First-principles data

GGA-PBE gives a (001) surface slab of FeO4Sr2 (about 12 Å thick (on the ordered crystal's own axes)) a max. atomic spin moment ms of 2.795 μ_B.
PET-OMAD-S (machine-learned potential) predicts that a sheet of Sn4S4Te3Se has a formation energy per atom of -0.23 eV atom⁻¹.